Simulation summary

compound, space group, functional, result
RbUI₂Br₈, No. 2, r²SCAN+rVV10, occupied I 5p band center relative to the valence band maximum -1.41 eV; occupation n_4p per Br atom 5.2; occupied Br 4p band center relative to the valence band maximum -1.95 eV
Rb₂SiTeSeS, No. 12, r²SCAN+rVV10, occupied Te 5p band center relative to the valence band maximum -0.93 eV; occupation n_4p per Se atom 4.9; occupied Se 4p band center relative to the valence band maximum -1.40 eV; occupation n_3p per S atom 4.7; occupied S 3p band center relative to the valence band maximum -3.10 eV
PtGa2I6Cl2, C2/m, r²SCAN+rVV10, occupied I 5p band center relative to the valence band maximum -2.03 eV; occupation n_3p per Cl atom 5.4; occupied Cl 3p band center relative to the valence band maximum -2.47 eV
Na₄GaRh₃S₈, No. 166, r2SCAN meta-GGA, occupied S 3p band center relative to the valence band maximum -2.94 eV
CuGaCl₄, No. 33, r2SCAN meta-GGA, occupied Cl 3p band center relative to the valence band maximum -3.95 eV
Cs₂PbCrBr₆, No. 139, r²SCAN+U+rVV10, occupied Cr 3d band center relative to the valence band maximum -2.75 eV; occupation n_4p per Br atom 5.6; occupied Br 4p band center relative to the valence band maximum -3.49 eV
NaMn₂InBr₆, No. 15, r²SCAN+U+rVV10, occupied Br 4p band center relative to the valence band maximum -2.68 eV
CsCuNpSe₃, No. 63, r²SCAN+rVV10, occupied Np 5f band center relative to the valence band maximum -0.76 eV; occupation n_4p per Se atom 4.6; occupied Se 4p band center relative to the valence band maximum -2.30 eV
CsTmZnSe₃, No. 63, r²SCAN+rVV10, occupied Se 4p band center relative to the valence band maximum -1.87 eV
PaSeSBr, No. 156, r²SCAN+rVV10, occupied S 3p band center relative to the valence band maximum -2.63 eV; occupation n_4p per Br atom 5.2; occupied Br 4p band center relative to the valence band maximum -1.76 eV
Cs₂NaBiBr₆, No. 14, r²SCAN+rVV10, occupied Br 4p band center relative to the valence band maximum -1.17 eV
LaAu₅S₄, No. 2, r2SCAN meta-GGA, occupied S 3p band center relative to the valence band maximum -3.72 eV
NbHTeSe, R3m, r²SCAN+rVV10, occupied Te 5p band center relative to the valence band maximum -2.45 eV; occupation n_4p per Se atom 4.3; occupied Se 4p band center relative to the valence band maximum -2.60 eV
BaBeUS₄, No. 11, r2SCAN meta-GGA, occupied S 3p band center relative to the valence band maximum -2.69 eV
Na₂Cr₂SnSe₆, No. 12, r2SCAN meta-GGA, occupied Se 4p band center relative to the valence band maximum -2.27 eV
KGeSe₃, No. 2, r²SCAN+rVV10, occupied Se 4p band center relative to the valence band maximum -2.14 eV
Rb₂BaCeS₄, No. 74, r²SCAN+rVV10, occupied Ce 4f band center relative to the valence band maximum -0.68 eV; occupation n_3p per S atom 5.0; occupied S 3p band center relative to the valence band maximum -1.12 eV
Ca3InSb3, Pnma, r²SCAN+rVV10, occupied Sb 5p band center relative to the valence band maximum -2.06 eV
CsLaFeZr₆Cl₁₈, No. 163, r²SCAN+rVV10, occupied Fe 3d band center relative to the valence band maximum -1.53 eV; occupation n_4d per Zr atom 2.7; occupation n_3p per Cl atom 5.4; occupied Cl 3p band center relative to the valence band maximum -4.03 eV
Ca₂GaGeP, No. 11, r²SCAN+rVV10, occupied Ge 4p band center relative to the valence band maximum -2.04 eV; occupation n_3p per P atom 4.6; occupied P 3p band center relative to the valence band maximum -2.48 eV
CsGdCdTe3, Cmcm, r²SCAN+rVV10, occupied Cd 4d band center relative to the valence band maximum -8.47 eV; occupation n_5s per Te atom 1.8; occupied Te 5s band center relative to the valence band maximum -10.38 eV; occupation n_5p per Te atom 4.8; occupied Te 5p band center relative to the valence band maximum -1.70 eV
BiCu₂Cl₆, No. 5, r²SCAN+U+rVV10, occupied Cl 3p band center relative to the valence band maximum -2.57 eV
BaSr2PbCl8, Pmmm, r²SCAN+rVV10, occupied Cl 3p band center relative to the valence band maximum -1.37 eV
CdAl₄As₄S, No. 160, r2SCAN meta-GGA, occupied As 4p band center relative to the valence band maximum -2.40 eV; occupation n_3p per S atom 5.1; occupied S 3p band center relative to the valence band maximum -3.18 eV
Sr₂MnNpSe₅, No. 36, r²SCAN+rVV10, occupied Se 4p band center relative to the valence band maximum -2.47 eV
KTlCdCl₄, No. 11, r²SCAN+rVV10, occupied Cd 4d band center relative to the valence band maximum -6.85 eV; occupation n_3p per Cl atom 5.6; occupied Cl 3p band center relative to the valence band maximum -1.39 eV
CaAg₂GeSe₄, No. 23, r²SCAN+rVV10, occupied Se 4p band center relative to the valence band maximum -3.94 eV
RbCeSn₂Cl₈, No. 12, r²SCAN+U, occupied Sn 5s band center relative to the valence band maximum -4.87 eV; occupation n_5p per Sn atom 1.3; occupation n_3p per Cl atom 5.5; occupied Cl 3p band center relative to the valence band maximum -2.76 eV
RbDyZnTe₃, No. 63, r²SCAN+rVV10, occupied Te 5s band center relative to the valence band maximum -10.59 eV; occupation n_5p per Te atom 4.9; occupied Te 5p band center relative to the valence band maximum -1.97 eV
Cu2B2Se3S, C2, r2SCAN meta-GGA, occupied S 3p band center relative to the valence band maximum -5.35 eV
Na2MnPa2Se6, C2/m, r²SCAN+rVV10, occupied Se 4p band center relative to the valence band maximum -3.17 eV
Cu₂ZnSiTeS₃, No. 8, r2SCAN meta-GGA, occupied Te 5s band center relative to the valence band maximum -11.77 eV; occupation n_5p per Te atom 4.7; occupied Te 5p band center relative to the valence band maximum -3.22 eV; occupation n_3p per S atom 4.9; occupied S 3p band center relative to the valence band maximum -4.56 eV